[optB88-vdW on rev-vdW-DF2 geometries] unmodified GaN (10-10) surface, ordered monolayer of the sulfonic acid C4H10O3S (R-SO3H → RSO3* + H*, R = butyl, H* on a surface anion), 3.04 molecules per nm², 1 per cell (remark: not checked against measurements): energy of reaction per attached molecule starting from the unfunctionalised substrate and the gas (negative if downhill) = -4.39 eV
[optB88-vdW on rev-vdW-DF2 geometries] bare tetragonal SrTiO3(001), SrO-ended, ordered monolayer of the phosphonic acid C10H6F17O3P (R-PO(OH)2 → RPO3H* + H*, R = 1H,1H,2H,2H-perfluorodecyl, H* on a surface anion), 3.3 molecules per nm², 1 per cell (remark: not checked against measurements; protons moved, so the layer isn't quite the equation's product; includes a rearrangement of the surface): energy of reaction per attached molecule starting from the unfunctionalised substrate and the gas (negative if downhill) = -4.32 eV
[rev-vdW-DF2] bare rutile TiO2(110), ordered monolayer of the carboxylic acid C7H5F9O2 (R-COOH → RCOO* + H*, R = 1H,1H,2H,2H-perfluorohexyl, H* on a surface anion), 2.09 molecules per nm², 2 per cell (remark: not checked against measurements; sensitive to the slab's thickness): energy of reaction per attached molecule starting from the unfunctionalised substrate and the gas (negative if downhill) = -2.27 eV, ΔE_rxn per unit area (vs uncoated surface + gas, negative if exothermic) = -4.7 eV/nm²
[r²SCAN+rVV10 on rev-vdW-DF2 geometries] pristine (111) facet of Ag, ordered monolayer of the alcohol C8H18O (R-OH → RO* + ½ H2, R = octyl), 3.97 molecules per nm², 2 per cell (remark: not checked against measurements): energy of reaction per attached molecule starting from the unfunctionalised substrate and the gas (negative if downhill) = -0.50 eV, substrate work function before coating = 4.53 eV
[optB88-vdW on rev-vdW-DF2 geometries] unmodified RuAl (110) surface, ordered monolayer of the phosphonic acid C12H24F3O3P (R-PO(OH)2 → RPO3H* + ½ H2, R = 12,12,12-trifluorododecyl), 3.99 molecules per nm², 1 per cell (remark: not checked against measurements; r2SCAN+rVV10's magnetism here may be an artefact): energy of reaction per attached molecule starting from the unfunctionalised substrate and the gas (negative if downhill) = -3.37 eV
[rev-vdW-DF2] unmodified AlN (10-10) surface, ordered monolayer of the amine C4H11N (R-NH2 → RNH2*, R = butyl), 3.24 molecules per nm², 1 per cell (remark: not checked against measurements; protons moved, so the layer isn't quite the equation's product): energy of reaction per attached molecule starting from the unfunctionalised substrate and the gas (negative if downhill) = -2.77 eV, ΔE_rxn per unit area (vs uncoated surface + gas, negative if exothermic) = -9.0 eV/nm²
[optB88-vdW on rev-vdW-DF2 geometries] unmodified ZrN (100) surface, ordered monolayer of the thiol C6H6S (R-SH → RS* + ½ H2, R = phenyl), 3.82 molecules per nm², 2 per cell (remark: not checked against measurements): energy of reaction per attached molecule starting from the unfunctionalised substrate and the gas (negative if downhill) = -2.45 eV
[r²SCAN+rVV10 on rev-vdW-DF2 geometries] pristine (111) facet of Pt, ordered monolayer of the thiol C10H5F17S (R-SH → RS* + ½ H2, R = 1H,1H,2H,2H-perfluorodecyl), 3.75 molecules per nm², 1 per cell (remark: not checked against measurements): energy of reaction per attached molecule starting from the unfunctionalised substrate and the gas (negative if downhill) = -2.46 eV, substrate work function before coating = 5.83 eV
[BEEF-vdW on rev-vdW-DF2 geometries] unmodified NiAl (110) surface, ordered monolayer of the phosphonic acid C11H26NO3P (R-PO(OH)2 → RPO3H* + ½ H2, R = 11-aminoundecyl), 3.46 molecules per nm², 2 per cell (remark: not checked against measurements): energy of reaction per attached molecule starting from the unfunctionalised substrate and the gas (negative if downhill) = -2.84 eV, substrate work function before coating = 4.91 eV
[rev-vdW-DF2] pristine (111) facet of Ni, ordered monolayer of the thiol C12H23F3S (R-SH → RS* + ½ H2, R = 12,12,12-trifluorododecyl), 4.81 molecules per nm², 1 per cell (remark: not checked against measurements): energy of reaction per attached molecule starting from the unfunctionalised substrate and the gas (negative if downhill) = -2.63 eV, ΔE_rxn per unit area (vs uncoated surface + gas, negative if exothermic) = -12.6 eV/nm², substrate work function before coating = 5.38 eV
[rev-vdW-DF2] pristine (110) facet of Ta, ordered monolayer of the amine C12H27N (R-NH2 → RNH2*, R = dodecyl), 3.72 molecules per nm², 2 per cell (remark: not checked against measurements): energy of reaction per attached molecule starting from the unfunctionalised substrate and the gas (negative if downhill) = -1.98 eV, ΔE_rxn per unit area (vs uncoated surface + gas, negative if exothermic) = -7.4 eV/nm², substrate work function before coating = 5.06 eV